Calculated properties

1. Cu2RhSc (I4/mmm): GGA-PBEsol C13 115.3 GPa, C33 208.7 GPa, C44 88.16 GPa, Poisson's ratio νH in the Hill approximation 0.313, isotropic aggregate VP 5.372 km s⁻¹, polycrystalline transverse sound velocity 2.805 km s⁻¹
2. Mo2WNb3 (Cm), (010) slab, film 8.0 angstroms in thickness: GGA-PBEsol near-Fermi-level density of states (DOS, window half-width ≈ 0.2 eV) 1.045 states/eV per atom
3. Mg5Rh2Pt (Pbam): r²SCAN a 5.507 Å, unit cell dimension b 10.78 Å, lattice constant c 4.367 Å
4. Al3Sc2SiGe (Cm): r²SCAN+SOC near-Fermi-level density of states (DOS, window half-width ≈ 0.4 eV) 0.290 states/eV per atom
5. CuGe2P3 (Imm2), neutral P_i defect, 30-site supercell, all Δμ = 0 relative to the elemental phases: GGA-PBEsol defect formation energy 2.58 eV
6. Sc2Co3RhSn2 (Fmmm): HSE Poisson's ratio νH in the Hill approximation 0.229, isotropic aggregate VP 5.007 km s⁻¹, polycrystalline transverse sound velocity 2.967 km s⁻¹, Debye temperature from elastic constants 389.3 K
7. SbAlTe3 (P-1), (001) slab, film 21.5 angstroms in thickness: DFT-LDA ionization potential (IP) 4.05 eV
8. CaRbCl3 (R3c), (11-20) slab, film 11.3 angstroms in thickness: PBEsol+D3 E_vac − E_CBM 1.77 eV
9. Al2ZnW (I4/mmm), Ga_Al defect, on 1 of 18 sublattice sites: optPBE-vdW ΔE_sub 0.38 eV
10. CaKCl3 (Cmcm), Sr_Ca defect, on 1 of 6 sublattice sites: GW (G₀W₀@r²SCAN) calculated widest gap in the density of states around EF 8.353 eV, calculated HOMO-LUMO energy gap ΔEHL 8.353 eV
11. Ta2WMoSe8 (P-6m2), neutral Se vacancy (site 2 of 4), 36-atom cell: r²SCAN+rVV10 near-Fermi-level density of states (DOS, window half-width ≈ 0.4 eV) 0.383 states/eV per atom
12. La2Ag2O5 (C2/m), (100) surface, 18.4 Å film: r²SCAN-L (remark: doubtful: it includes the strain energy of another functional's geometry) E_surf 0.65 J m-2